Calculated properties

crystal; system; theory; remark; adsorption energy before reaction (negative if bound) [eV]; reaction energy (from the separated reactants to the separated products) [eV]; reaction energy (from the separated reactants to the adsorbed products, before desorption) [eV]; desorption energy of the gaseous product [eV]
α-cristobalite SiO2(101) with 4.9 single silanols per nm²; "reaction O-SiHMe2* + H2O → O-SiMe2(OH)* + H2 (co-reactant's ligand exchange; following O-H* + SiH2Me2 → O-SiHMe2* + H2; the grafted Si is bonded to one O of the surface), 1.63 nm² cell"; HSE06-D3(BJ)//r2SCAN+rVV10; not checked against measurements; -0.65; -1.29; -1.38; 0.09